Calculations on Sr8Au2Se7 in R-3m with r2SCAN+rVV10 yield a formation energy of -2.03 eV per atom.
Calculations on Y4Si2O7N2 in P21/c with r²SCAN yield a formation energy of -3.20 eV per atom.
Calculations on HfSiSe in P-3m1 with r2SCAN+rVV10 yield a formation energy of -0.85 eV per atom.
With r²SCAN, we obtain for MgHfIr2 in Fm-3m a formation energy of -0.91 eV per atom.
Calculations on HfSe5 in Cmcm with r2SCAN+D4 yield a formation energy of -0.75 eV per atom.
With r²SCAN, we obtain for Be10AlCl3F20 in C2 a formation energy of -3.26 eV per atom.
With r²SCAN, we obtain for AgGaGe2O6 in C2/c a formation energy of -1.61 eV per atom.
Calculations on (H3O)Ti2O3(HF)F3·2H2O in P-1 with r²SCAN yield a formation energy of -2.00 eV per atom.
Calculations on Li2Gd4Bi8O19 in C2 with r²SCAN yield a formation energy of -2.07 eV per atom.
Calculations on NaCu3Zr2O6 in P63/mcm with r²SCAN yield a formation energy of -2.26 eV per atom.
Calculations on Zr4NbHgCdTlB8 in P3m1 with r²SCAN yield a formation energy of -0.76 eV per atom.
With r²SCAN, we obtain for Hf3TaVSi3N in P-31m a formation energy of -1.09 eV per atom.
With r2SCAN+rVV10, we obtain for BaBe2As2 in I4/mmm a formation energy of -0.80 eV per atom.
Calculations on Co2Ga2SnGe in R3m with PBEsol yield a formation energy of -0.15 eV per atom.
Calculations on CaZrSb in I4/mmm with r2SCAN+rVV10 yield a formation energy of -0.88 eV per atom.
With r2SCANh, we obtain for Hf11MoN16 in P2 a formation energy of -1.65 eV per atom.